We ran r²SCAN on an antimony substitutional on tellurium in FrTe (Pbam) (1 of 16 replaced) and found that its substitution energy E_sub is 1.40 eV. When Zr substituting for W in VW2CN2 (P-6m2) (1 in 8) is calculated with PET-OMat-S (machine-learned potential), the substitution energy E_sub is -0.95 eV. We ran DFT-LDA on a lanthanum substitutional on barium in cubic barium disilicide (1 of 8 replaced) (remark: doubtful: it includes the strain energy of another functional's geometry) and found that its substitution energy E_sub is 0.05 eV. When a bromine substitutional on oxygen (2-fold site) in MgV2O6 (magnesium metavanadate) (C2/m) (1 of 36 replaced) is calculated with N12 (remark: doubtful: it includes the strain energy of another functional's geometry), the substitution energy E_sub is 2.65 eV. When an arsenic substitutional on tellurium (site 2 of 2) in Pb4Se2SnTe3 (C2/m) (1 of 9 replaced) is calculated with PET-MAD-S 1.6 (machine-learned potential), the substitution energy E_sub is 0.80 eV. We ran r²SCAN on an aluminum substitutional on gold in Au3Cu (Pm-3m) (1 of 24 replaced) and found that its substitution energy E_sub is -0.85 eV. When a nitrogen substitutional on oxygen (site 1 of 3) in double perovskite AlCa2O6Ta (1 of 24 replaced) is calculated with r2SCAN+D3(BJ), the substitution energy E_sub is 5.51 eV. When a zirconium substitutional on scandium in CuGe2Pt3Sc3 (P31m) (1 of 9 replaced) is calculated with r2SCAN+SOC (remark: doubtful: it includes the strain energy of another functional's geometry), the substitution energy E_sub is 0.28 eV.